First-principles data

N_O in amorphous In-Ga-Zn-O (In:Ga:Zn = 2:1:3), at an O site originally bonded to Ga at 1.78 Å, Zn at 1.88 Å, Zn at 1.97 Å, Fermi level at the conduction band minimum, against ½N2 and ½O2; hybrid DFT (HSE06) (remark: a learned potential made the glass; not checked against measurements, and a related check on crystals missed; a single hole may be bound too weakly; one site in one model); energy required to form the defect in charge state 0: 4.41 eV
amorphous SiO2 with 4.1 OH per 100 Å² of surface, reaction PhCOOH → C7H5O2* + H* (by O-H scission, opening one of the surface's Si-O bonds; PhCOOH = benzoic acid), 1.45 nm² cell; ωB97M-V//r2SCAN+rVV10 (remark: not checked against measurements; one patch of a glass that a learned potential made; the slab has a lower form); E(adsorbed products) − E(separated reactants): -0.54 eV
gaseous Sn(SiH3)4, name: tetrakis(silyl)tin; ωB97M-V//ωB97X-D3(BJ); Si 3p component of the MO hosting the attached electron after geometry relaxation of the anion: 36 %; Sn 5p component of the MO hosting the attached electron after geometry relaxation of the anion: 20 %; Si 3s component of the MO hosting the attached electron after geometry relaxation of the anion: 15 %; Sn 5s component of the MO hosting the attached electron after geometry relaxation of the anion: 15 %; H 1s component of the MO hosting the attached electron after geometry relaxation of the anion: 9 %; share of the attached electron's orbital in the relaxed anion not accounted for by the isolated atoms' occupied shells: 4 %
hydrogenated amorphous silicon carbonitride (a-SiCN:H, 21 at.% H, Si46N32C26H28 cell), reaction Si-H + HF → Si-F + H2 of one molecule with one Si-H bond, at one 1.49 Å bond picked for a low transition state, with the attacked Si bonded to 1 H, 1 N and 2 C, and the leaving H to 1 Si; rev-vdW-DF2 on r2SCAN+rVV10 geometries (remark: not checked against measurements; the glass is a bond-switching model; other bonds change too; this glass's gap and easiest reactions may be those of defects); initial-state energy (molecule next to the bond) referenced to the free gas and the bare glass: -0.29 eV
individual N atom on a defect-free, free-standing trigonal prismatic (1H) WS2 monolayer; rev-vdW-DF2 on r2SCAN+rVV10 geometries (remark: r2SCAN+rVV10 missed the one such barrier measured; bonds of the sheet break open; the atom probably desorbs more easily than it passes; a lower state that displaces an atom of the sheet isn't counted; partly strain, at r2SCAN+rVV10's lattice constant); barrier to pass through the sheet from its deepest site: 1.45 eV
the gas-phase ligand exchange MoHCp(CO)3 + AlH3 → MoH2(CO)3 + AlH2Cp; PBE0-D3(BJ)//ωB97X-D3(BJ) (remark: not checked against measurements); 298 K enthalpy of the transition structure for elementary step 1 of 2 on the singlet PES relative to infinitely separated reactants: 60.9 kJ/mol
gaseous Zn(OEt), name: ethoxozinc; B2GP-PLYP-D3(BJ)//ωB97X-D3(BJ) (remark: not checked against measurements); first vertical ionization energy: 8.27 eV; EA_v: 1.39 eV; adiabatic electron affinity: 1.65 eV; VDE (anion): 1.88 eV
ordered Hf0.5Zr0.5O2 in Pc, No. 7, zirconium vacancy (VZr), net spin 1 μB at charge -1 and 0 μB at charge -2; hybrid DFT (HSE06) (remark: the host also self-traps holes; such energies were too low in their lab check); Eem^vert (h⁺ capture, initial q = -2): 0.38 eV; E_abs for hole photoemission to the valence band from q = -1 (vertical): 3.46 eV